single ruthenium adatom on Ta(110) whose surface layer is a quarter Mn
functional: transition-state theory on r2SCAN+rVV10 with PBEsol's prefactor
remark: not checked against measurements; a lower route may have been missed; the program warned about an electronic state; the clean slab's structure differs between functionals; the added element's arrangement is assumed; the prefactor is assumed, and may be tenfold off
rate per path of the adatom exchange mechanism with a surface-layer atom at 25 °C: 7.7e-05 s⁻¹
rate per path of the adatom exchange mechanism with a surface-layer atom at 100 °C: 0.17 s⁻¹
rate per path of the adatom exchange mechanism with a surface-layer atom at 250 °C: 1100 s⁻¹
rate per path of the adatom exchange mechanism with a surface-layer atom at 400 °C: 140000 s⁻¹